DFT results

r2SCAN meta-GGA gives an O vacancy with added NH near the interface of amorphous HfO2 on amorphous In2O3 (0.6 Å into the amorphous In2O3 from interface 1) (remark: one site in one model; a lower structure may be missing; the passivant doesn't stay bonded at the defect; includes a wider rearrangement of the stack; not checked against measurements) an energy released on binding a free NH radical with the Fermi level at the top of the amorphous In2O3 valence band of 3.76 eV and a binding energy with respect to the gas-phase NH radical (positive when bound) for a Fermi level in the middle of the amorphous In2O3 band gap of 2.65 eV. HSE06 hybrid DFT predicts that an O vacancy with added NH near the interface of amorphous Al2O3 on amorphous InGaZnO4 (0.4 Å into the amorphous Al2O3 from interface 2) (remark: one site in one model; the passivant doesn't stay bonded at the defect; not checked against measurements) has an E_b (positive if bound) relative to an isolated NH radical at fixed charge +1 of 4.01 eV. HISS predicts that an O vacancy with added NH near the interface of amorphous SiO2 on amorphous InGaZnO4 (1.3 Å into the amorphous InGaZnO4 from interface 1) (remark: one site in one model; a lower structure may be missing; the passivant doesn't stay bonded at the defect; includes a wider rearrangement of the stack; an unsure charge correction; not checked against measurements) has an energy released on binding a free NH radical with the Fermi level at the top of the amorphous InGaZnO4 valence band of 4.35 eV.